When aqueous [La(C5H7O2)(OH)(H2O)4]⁺ (distorted pentagonal bipyramidal, singlet, ligand bound by 2 carbonyl O; ligand, in any protonation state: acetylacetonate) is calculated with B3LYP-D4/C-PCM with no outer waters, the shortest bond length from La to the ligand's carbonyl O is 2.487 Å, the longest bond length from La to the ligand's carbonyl O is 2.494 Å, the La–O(hydroxo) bond length is 2.305 Å, the shortest La–O(aqua) bond length is 2.658 Å and the length of the longest lanthanum–water bond is 2.702 Å.